DFT results

[LDA (VWN)] AuCu3-type Al₃Pu (remark: not the ground state; doubtful): density of states N(E) averaged over approximately EF ± 0.2 eV = 1.974 states/eV per atom, DOS spin polarization near EF = 72.18 %, largest atomic spin magnetic moment = 4.658 Bohr magnetons
[r2SCAN+rVV10] Ta2Pd2GeSi in Pmc21: average volume per atom = 15.2 A^3/atom